Calculated properties

At the r2SCAN+rVV10 level, Al4BiSb3 [I-42m] shows a theoretical density of 4.75 g/cm³, an energy relative to competing phases of 8 meV atom⁻¹ and a cohesive energy per atom of 3.41 eV per atom.